| Formula | Symmetry | Case | Method | Remark | Result |
|---|---|---|---|---|---|
| rhombohedral BaTiO$_{3}$ | - | Au$_\text{Ti}$ center | HSE06 | - | most positive stable charge state 1 e; lower end of the stable charge-state range -3 e |
| Se1 Zn1 | - | O$_\text{i}$ center | HSE06 | a lower state may be missing; this method missed its lab check | most positive stable charge state 1 e |
| Al3 Ga1 P4 | #215 | Si$_\text{Ga}$ center, chemically ordered alloy | HSE06 | this method missed its lab check | most positive stable charge state 1 e; lower end of the stable charge-state range 0.00 e |
| Al3 In1 P4 | #215 | Ta$_\text{In}$ center, chemically ordered alloy | HSE06 | - | most positive stable charge state 2 e; lower end of the stable charge-state range 0.00 e |
| luzonite Ga$_{3}$AlAs$_{4}$ | - | Fe$_\text{Al}$ center, chemically ordered alloy | HSE06 | this method missed its lab check | most positive stable charge state 0.00 e; lower end of the stable charge-state range -1 e |
| B-Ta$_{2}$O$_{5}$ | - | Co$_\text{Ta}$ center | r2SCAN with HSE06 band edges | a further charge may be stable; this method missed its lab check | most positive stable charge state 5 e; lower end of the stable charge-state range -3 e |
| Ga1 P1 | - | Ce$_\text{Ga}$ center | HSE06 | not checked against measurements | most positive stable charge state 1 e; lower end of the stable charge-state range 0.00 e |
| alpha-As$_{2}$Se$_{3}$ | - | Pb$_\text{As}$ center, occupying 4e with 3 Se neighbours at an average 2.43 Å | DD-RSH-CAM | this method missed its lab check | most positive stable charge state 1 e; lower end of the stable charge-state range -1 e |
| wurtzite CdSe | - | Rh$_\text{Cd}$ center | HSE06 | - | most positive stable charge state 1 e; lower end of the stable charge-state range 0.00 e |
| zircon (ZrSiO$_{4}$) | - | Pd$_\text{i}$ center | r2SCAN with HSE06 band edges | a further charge may be stable; a lower state may be missing | most positive stable charge state 4 e |
| orthorhombic Sb$_{2}$S$_{3}$ | - | Zn$_\text{i}$ center | HSE06 | a further charge may be stable; a lower state may be missing; this method missed its lab check | most positive stable charge state 2 e; lower end of the stable charge-state range 0.00 e |
| Ge4 S3 Se1 | #2 | Cl$_\text{S}$ center, ordered compound, not a random alloy, Wyckoff site 2i, 3 × Ge at d$_{avg}$ = 2.44 Å | r2SCAN+rVV10 with HSE06 band edges | this method missed its lab check | most positive stable charge state 1 e; lower end of the stable charge-state range -1 e |
| rhombohedral Bi$_{2}$Te$_{3}$ | - | Hf$_\text{Bi}$ center | DD-RSH-CAM | a further charge may be stable; this method missed its lab check | most positive stable charge state 1 e; lower end of the stable charge-state range 0.00 e |
| rhombohedral Sb$_{2}$Te$_{3}$ | #166 | Li$_\text{i}$ center | HSE06 | a lower state may be missing; this method missed its lab check | most positive stable charge state 1 e; lower end of the stable charge-state range 0.00 e |
| argutite (GeO$_{2}$) | - | vanadium replacing Ge | HSE06 | this method missed its lab check | most positive stable charge state 1 e; lower end of the stable charge-state range -1 e |
| O2 Zr1 | #29 | B$_\text{Zr}$ center | DD-RSH-CAM | a further charge may be stable; this method missed its lab check | most positive stable charge state 2 e |
| Al2 As1 Sb1 | #115 | Mo$_\text{i}$ center, chemically ordered alloy | r2SCAN+rVV10 with HSE06 band edges | a lower state may be missing; a further charge may be stable; a charge may not be stable | most positive stable charge state 2 e |
| cubic AlP | - | Ba$_\text{Al}$ center | r2SCAN with HSE06 band edges | a charge may not be stable; this method missed its lab check | most positive stable charge state 3 e |
| Al8SbAs7 | F-43m | interstitial P, an ordered alloy | HSE06 | a lower state may be missing; the guest may have taken a host atom's site; a charge may not be stable; a further charge may be stable; this method missed its lab check | most positive stable charge state 3 e |
| Ga1 Sb1 | - | Sr$_\text{Ga}$ center | HSE06 | a charge may not be stable; not checked against measurements | most positive stable charge state 1 e |
| InAlP2 | P-4m2 | Ni on Al's site | DD-RSH-CAM | this method missed its lab check | most positive stable charge state 0.00 e; lower end of the stable charge-state range -1 e |
| Al1 Ga1 Sb2 | #115 | Hf$_\text{Ga}$ center, chemically ordered alloy | r2SCAN+rVV10 with HSE06 band edges | this method missed its lab check | most positive stable charge state 1 e; lower end of the stable charge-state range 0.00 e |
| 3R-MoS$_{2}$ | - | C$_\text{i}$ center | HSE06 | a lower state may be missing; this method missed its lab check | most positive stable charge state 0.00 e |
| zeta-Nb$_{2}$O$_{5}$ | - | Ce$_\text{Nb}$ center | HSE06 | a further charge may be stable; not checked against measurements | most positive stable charge state 3 e; lower end of the stable charge-state range -2 e |
| Mg1 Se2 Zn1 | #115 | W$_\text{Zn}$ center, chemically ordered alloy | HSE06 | - | most positive stable charge state 2 e; lower end of the stable charge-state range -1 e |
| HfSiO4 | I41/amd | interstitial Pt | HSE06 | a further charge may be stable; a lower state may be missing; this method missed its lab check | most positive stable charge state 4 e; lower end of the stable charge-state range -4 e |
| Mg1 Se8 Zn7 | #216 | Ru$_\text{Mg}$ center, chemically ordered alloy | HSE06 | - | most positive stable charge state 2 e; lower end of the stable charge-state range -1 e |
| Al1 As8 Ga7 | #216 | Pd$_\text{Al}$ center, chemically ordered alloy | r2SCAN with HSE06 band edges | a further charge may be stable | most positive stable charge state 0.00 e |
| Cd1 Mg3 Te4 | #215 | Bi$_\text{Te}$ center, chemically ordered alloy | HSE06 | a charge may not be stable; not checked against measurements | most positive stable charge state 3 e |
| S3 Se1 Zn4 | #215 | Zr$_\text{Zn}$ center, chemically ordered alloy | DD-RSH-CAM | - | most positive stable charge state 2 e |
| tetragonal MgF$_{2}$ | - | O$_\text{F}$ center | r2SCAN with HSE06 band edges | a charge may not be stable; the carriers may be the host's own; a further charge may be stable; this method missed its lab check | most positive stable charge state 3 e |
| rock-salt PbSe | Fm-3m | interstitial N | r2SCAN+rVV10 with HSE06 band edges | a lower state may be missing; this method missed its lab check | most positive stable charge state 0.00 e; lower end of the stable charge-state range -1 e |